Task: estimate the r2SCAN result for a hafnium vacancy paired with a fluorine-for-oxygen substitution in monoclinic hafnium oxide (remark: v_Hf(-4) may not be converged).
Answer: pairing energy ((F_O-V_Hf)³⁻ from F_O¹⁺ + V_Hf⁴⁻, isolated defects minus complex) 1.83 eV

Task: estimate the HSE06 result for a configurationally random alloy of Mo₀.₈₉₇W₀.₁₀₃S₂ in R3m.
Answer: calculated electronic band gap 1.44 eV

Q: What does r2SCAN give for the (001) surface of Y3Au2In in P4/mmm (ending in In over Y)?
A: The work function Φ is 4.00 eV.

Task: estimate the r2SCAN with HSE06 band edges result for a beryllium-for-aluminum substitution in Al₂(CN₂)₃ in R3̄c (remark: further charges may be stable).
Answer: (1−/0) CTL above the VBM 1.43 eV and (1−/0) CTL below the CBM 2.74 eV

Task: estimate the HSE06 result for a zinc vacancy paired with a lithium-for-zinc substitution in IGZO in P2/m (ordered alloy) (remark: the host may rearrange around Li_Zn–v_Zn(0); the host may rearrange around v_Zn(0)).
Answer: pairing energy (neutral defects, isolated defects minus complex) 1.38 eV

Q: What does r2SCAN+rVV10 give for the (101̄2) surface of zinc telluride in P6₄22 (top layer ZnTe, then ZnTe and ZnTe)?
A: The specific surface energy is 0.39 J/m².
Measurements on ZnTe (F-43m) find a surface energy of 0.56 J/m² ((110) face, fracture energy, fracture experiments).

Q: What does r2SCAN give for Se on As's site next to interstitial H in zinc-blende GaAs in F-43m?
A: The (0/2+) CTL above the VBM is 0.13 eV.

Task: estimate the r2SCAN+rVV10 result for the (110) surface of anti-Th3P4-type Tb₄Bi₃ (top layer half a plane of Tb, then Bi).
Answer: specific surface energy 1.12 J/m²